{"compound": "adsorbate-free β-Si3N4(0001)", "system": "N atom (bonded to 2 C and Zr, and to Si of the surface; one of 3 alike) of intact adsorbed Zr(NEtMe)4, adsorbed at a surface density of 0.67 × 10¹⁴ per cm²", "method": "r2SCAN+rVV10", "remark": "the surface is metastable, as it has a lower form; partly dissociated, with a bond stretched by over 18%", "shortest N–C bond length [Å]": 1.49, "longest N–C bond length [Å]": 1.50, "length of the N–Zr bond [Å]": 2.52, "interatomic distance of the N-Si bond (adsorbate to substrate) [Å]": 1.82, "height along the surface normal, measured from the adsorbate-free slab's topmost heavy atom [Å]": 1.4}
{"compound": "bare Ge(100) in the p(2×2) buckled-dimer reconstruction", "system": "N atom (in C6H18HfN3; bonded to 2 C and Hf, and to Ge of the surface) of the adsorbed product of the step Hf(NMe2)3* → Hf(NMe2)2* + NMe2* (earlier: Hf(NMe2)4 dissociates at its bond to NMe2), adsorbed at a surface density of 0.78 × 10¹⁴ per cm²", "method": "r2SCAN+rVV10", "remark": "the product may have lower forms", "shortest N–C bond length [Å]": 1.46, "longest N–C bond length [Å]": 1.47, "length of the N–Hf bond [Å]": 2.09, "interatomic distance of the N-Ge bond (adsorbate to substrate) [Å]": 2.24, "height along the surface normal, measured from the adsorbate-free slab's topmost heavy atom [Å]": 1.5}